We ran r2SCAN+rVV10 on Ce4Te3S4 (C2/m, No. 12) and found that its net magnetic moment μ is 0.00 μ_B/atom.

We ran r2SCAN+rVV10 on Bi6SiTe10 (R-3m, No. 166) and found that its V_zz at the Si nucleus is 0.122 ×10²¹ V/m² and its Si-site field-gradient asymmetry parameter is 0.00.

When Li2LaSbSe4 (Imma, No. 74) is calculated with r2SCAN+rVV10, the 4p-projected electron count per Se site in the occupied bands is 4.8 and the band center ε_4p − E_VBM of occupied Se states is -2.27 eV.

When C12H10N2NiO4 (C2/c, No. 15) is calculated with r2SCAN+rVV10 shifted to the HSE06 gap, the refractive index n_b at 589 nm is 1.64, the 589 nm refractive index for polarization 44° off the c-axis is 1.65 and the refractive index for 589 nm light polarised at an angle of 44° to the a-axis is 1.75.

We ran hybrid DFT (HSE06) on Ba3Cr2ZrO9 (C2, No. 5) and found that its theoretical band-gap energy is 2.30 eV.

When Cs2NbCl5F (I4mm) is calculated with r2SCAN+rVV10, the Nb quadrupolar coupling magnitude is 39.8 MHz, the frequency of the uppermost Nb NQR line is 6.64 MHz, the V_zz at the F nucleus is 2.45 ×10²¹ V/m² and the F-site field-gradient asymmetry parameter is 0.00.

When HP-clinoenstatite magnesium metasilicate is calculated with DFT (r2SCAN), the m_e* at 5° from c is 0.40 m0, the electron effective mass along b is 0.44 m0 and the m_n* at 5° to the bc-plane normal is 0.46 m0.

When K2LaPuO4 (P2/m) is calculated with DFT (r2SCAN), the splitting between the top valence band and the next same-spin band is 0.00 eV.

When Na2EuIO6 (P21/c, No. 14) is calculated with DFT (r2SCAN), the net magnetic moment μ is 0.60 μ_B/atom.

When RbAmW2O8 (C2/c, No. 15) is calculated with DFT (r2SCAN), the heat of formation is -2.63 eV per atom.

When MgRh2PdB (P4/mmm, No. 123) is calculated with DFT (r2SCAN), the reflectance at a wavelength of 450 nm is 61 %, the reflectance at a wavelength of 550 nm is 59 %, the reflectance at a wavelength of 633 nm is 59 % and the reflectance at a wavelength of 650 nm is 59 %.

We ran DFT (r2SCAN) on CaIrGaSn (Amm2, No. 38) and found that its σ_abs/V for a small spherical nanoparticle in water at λ = 400–700 nm is 20 μm²/μm³ and its σ_abs/V for a small spherical nanoparticle in water at λ = 700–1350 nm is 6.3 μm²/μm³.